DFT results

gaseous Ir(acac), name: (acetylacetonato)iridium by PBE0-D3(BJ)//ωB97X-D3(BJ) (remark: not checked against measurements; a ground state's spin is unsure) → adiabatic electron affinity 0.67 eV
clean Cu(111) surface, reaction [I]* + Hf(NMe2)4 → NMe2* + [I]Hf(NMe2)3 (Hf(NMe2)4 = tetrakis(dimethylamido)hafnium) at a full inhibitor layer of iodoethane (bound by EtI → C2H5* + I*; 2.7 per nm²), 1.48 nm² of surface per supercell by rev-vdW-DF2//r2SCAN+rVV10 (remark: not checked against measurements) → reaction energy (from the separated reactants to the separated products) 0.79 eV
the gas-phase reaction HfI4 + HOSiH2OSiH2OH → Hf(OSiH2OSiH2OH)I3 + HI, second reactant: a molecular model of a pair of neighbouring silanols; surface modeled: silica by transition-state theory with Eckart tunneling on PW6B95-D3(BJ)//ωB97X-D3(BJ) (remark: not checked against measurements; a proton relay through the neighboring OH wasn't searched, and can be far lower; another of the model's groups binds in the highest saddle, which may lie too low; overstated, as the saddle lies below the reactants) → log10 of the rate constant in cm³ molecule⁻¹ s⁻¹ (100 °C, high-pressure limit) -9.7, log10 of the rate constant in cm³ molecule⁻¹ s⁻¹ (200 °C, high-pressure limit) -10.2, log10 of the rate constant in cm³ molecule⁻¹ s⁻¹ (300 °C, high-pressure limit) -11.1, log10 of the rate constant in cm³ molecule⁻¹ s⁻¹ (400 °C, high-pressure limit) -11.8
wurtzite AlN with Mg on 8.33% of the cation sites and Hf on 8.33% of the cation sites, stress-free, one quasi-random Al40Mg4Hf4N48 cell by PBEsol (remark: the same calculation in HSE06 missed its lab check) → computed band gap (counting any defect levels) 2.7 eV
otherwise H-covered Si(111), band of the symmetric Si-H stretch of SiH3 bonded to Si (one mode per cell) at the reacting site after the step SiH4(g) → SiH3* + H* (at two neighbouring top atoms (bare Si and bare Si)), 1.2 nm² cell by PBEsol (remark: the product may have lower forms) → mean length of the stretching bonds 1.499 Å
La-substituted AlN in the zinc blende structure, with a La cation site fraction of 8.33%, stress-free, Al$_{44}$La$_{4}$N$_{48}$ SQS supercell, one configuration by LDA (remark: not checked against measurements) → energy relative to the wurtzite phase 51.2 meV per formula unit
wurtzite GaN (P63mc), As on N's site next to a vacancy of Ga, net spin 0 μB at charge -1 and 1 μB at charge -2 by HISS (remark: the same atoms are lower as another defect; a lower electronic state was found; one charge is never the lowest (negative U); such barriers missed their lab check, and real ones can be far lower) → classical capture barrier from the configuration-coordinate curves (electron capture at charge -1) 0.01 eV, Marcus capture barrier (electron capture at charge -1) 0.05 eV
the gas-phase reaction Y(EtCp)3 → Y(EtCp)2 + EtCp by a collision-limit estimate on ωB97M-V//PBE0-D3(BJ) (remark: not checked against measurements) → log10 of an upper bound on the high-pressure rate constant in s⁻¹ (200 °C) -23.5, log10 of an upper bound on the high-pressure rate constant in s⁻¹ (300 °C) -15.7, log10 of an upper bound on the high-pressure rate constant in s⁻¹ (400 °C) -10.2
the gas-phase reaction SbH2(OiPr) → SbH + iPrOH by r2SCAN-D4//PBE0-D3(BJ) (remark: not checked against measurements) → reaction enthalpy at 298 K 93.7 kJ/mol
the reaction Ru(tmm)* + O* → Ru* + CH2C(CH2)CH2O* on Ru(10-15), tmm: trimethylenemethane by RPBE//rev-vdW-DF2 (remark: only an estimate, as no saddle converged) → activation barrier from the separately adsorbed reactants 2.48 eV
anatase TiO2 with 4 In for Ti and 2 O vacancies in 8 formula units, lowest arrangement found, stress-free, space group C2/m, the ideal anatase cell's axes a ≤ b, single domain at 0 K and fixed strain by LDA (remark: the same calculation in r2SCAN+rVV10 missed its lab check; the anatase cell is partly reconstructed) → lowest principal static permittivity 11.0, middle principal static permittivity 11.6, highest principal static permittivity 17.9
MgO:Sr (rock salt, 4 Sr_Mg in 16 f.u.), unstressed Cm phase, single quasi-random configuration, pseudocubic frame with a ≤ b ≤ c by PBEsol (remark: the same calculation in PBEsol on the r2SCAN+rVV10 structure missed its lab check; its symmetry isn't settled) → optical permittivity along a 3.58, optical permittivity along b 3.58, optical permittivity along c 3.63